The (11-1) surface of Na6LiBa2 [C2/m] was studied in r2SCAN+rVV10, where its surface energy equals 0.33 J m⁻².

Within DFT-r2SCAN, a (001)-oriented Cu7Au5 surface [P4/mmm] is found to have a surface energy of 1.37 J m⁻².